Simulation summary

compound; space group; functional; remark; result; measured
Ga1 Ni1 Pt2; I4/mmm, #139; r²SCAN; the magnetic order is undecided; "maximum local magnetic moment 0.87 μB; saturation magnetic polarisation J_s 0.00 T; Fermi-level spin polarization magnitude 0.00 %; energy change from FM to the most stable non-FM ordering -1 meV per magnetic atom"; -
Cd7 Cu1 Mg23 S32 Tl1; Cm, #8; r2SCANh; -; "calculated E_gap with SO coupling 1.68 eV; calculated density 2.96 g/cm³; ΔE vs. competing phases 33 meV per atom"; -
Mg1 Te1; F-43m, #216; r²SCAN; -; formation energy -1.1 eV per atom; Mg1 Te1 (phase not stated): formation enthalpy -50 kcal/mol (298 K)
changchengite (BiIrS); -; r2SCAN+rVV10; -; "rigidity modulus 84 GPa; elastic modulus 211 GPa"; -